DFT results

crystal	system	method	remark	switching barrier [meV per 5-atom cell]
Ga<sub>2</sub>O<sub>3</sub> monolayer (α-In<sub>2</sub>Se<sub>3</sub> prototype)	coherent polarization reversal at fixed lattice	GGA-PBEsol	not checked against measurements	82.26